Task: estimate the r2SCAN+rVV10 result for AuSn(10-10) covered by HfTe<sub>2</sub>(0001).
Answer: work of interfacial separation 0.418 J m⁻², minimum interfacial distance 3.01 angstrom and contact potential difference (CPD) 0.448 eV

Task: estimate the r2SCAN+rVV10 result for R-3m Bi2GeTe4(0001) on P42/mnm GeO2(100).
Answer: work of interfacial separation 0.237 J m⁻², minimum interfacial distance 3.16 angstrom and interface dipole potential -0.668 eV